{"compound": "C₃₄H₅₄S₂", "space_group": "P-1", "method": "LDA", "CBM effective mass [mₑ]": 4.19}
{"compound": "Ba₃Ga₄Ge₂", "space_group": "C2/m", "system": "biaxially strained by -1.5% in the (001) plane", "method": "BEEF-vdW", "electronic DOS in a window of about ±0.2 eV centered on the Fermi energy [states/eV per atom]": 0.445}
{"compound": "Hf2NbMo3", "space_group": "R-3m", "system": "+2% biaxial strain in the (0001) plane", "method": "r2SCAN+SOC", "electronic DOS in a window of about ±0.2 eV centered on the Fermi energy [states/eV per atom]": 0.571}
{"compound": "Ti₅AgIn₄", "space_group": "P4/mmm", "method": "PBEsol", "volume per atom [Å³ per atom]": 18.0}
{"compound": "Pb₄Cd₂O₄BrCl₃", "space_group": "P1", "method": "r2SCAN+rVV10", "longest center-to-vertex distance in the O coordination polyhedron [Å]": 2.346}
{"compound": "Sc₃Co₂Zn", "space_group": "P4/mmm", "method": "PET-OMat-S (machine-learned potential)", "remark": "not the ground state", "Voigt–Reuss–Hill shear modulus [GPa]": 46.52, "VRH Young's modulus [GPa]": 120.2, "elastic stiffness coefficient c11 [GPa]": 162.2, "elastic stiffness coefficient c12 [GPa]": 77.70, "elastic stiffness coefficient c13 [GPa]": 67.61, "elastic stiffness coefficient c33 [GPa]": 127.6}
{"compound": "Ge₂Hg₂S₃Te", "space_group": "Cm", "method": "r2SCAN", "remark": "doubtful: it includes the strain energy of another functional's geometry", "formation energy per atom [eV per atom]": -0.11}
{"compound": "B20 NiSi", "space_group": "P213", "method": "HSE06", "electronic DOS in a window of about ±0.2 eV centered on the Fermi energy [states/eV per atom]": 0.227}
{"compound": "CaNbB₄", "space_group": "P6/mmm", "method": "PET-OMat-S (machine-learned potential)", "formation energy per atom [eV per atom]": -0.52}
{"compound": "Ti₂Ni₄InGa", "space_group": "P4/mmm", "method": "PBEsol", "lowest optical phonon frequency at Γ (imaginary shown as negative) [1/cm]": 78.77}
{"compound": "Cs₂HfF₄Br₂", "space_group": "C2/m", "system": "biaxially strained by +2% in the (001) plane", "method": "PBEsol", "E_strained − E_unstrained [meV atom⁻¹]": 1.230, "average in-plane normal stress (+ tensile, − compressive) [GPa]": 0.444}
{"compound": "delafossite LaCuO2", "space_group": "R-3m", "method": "PBEsol", "theoretical Eg [eV]": 2.38}
{"compound": "2H-SrNiO₃", "method": "r2SCAN", "theoretical Eg [eV]": 1.60}
{"compound": "CrCo", "space_group": "Pnma", "method": "r2SCAN", "calculated density [g/cm3]": 8.738, "nearest-neighbor distance averaged over all atoms [Å]": 2.413, "a [Å]": 4.295, "cell length b [Å]": 3.956, "c-axis length [Å]": 4.963, "shortest Co nearest-neighbor distance [Å]": 2.413}
{"compound": "ZrCoNiZn", "space_group": "F222", "method": "HSE06", "theoretical Eg [eV]": 0.00}
{"compound": "CaGeAs₂", "space_group": "I-42d", "system": "at 0.5 GPa", "method": "PBEsol", "elastic stiffness coefficient c11 [GPa]": 113.9, "elastic stiffness coefficient c12 [GPa]": 49.75, "elastic stiffness coefficient c13 [GPa]": 33.74, "elastic stiffness coefficient c33 [GPa]": 36.75, "elastic stiffness coefficient c44 [GPa]": 8.55}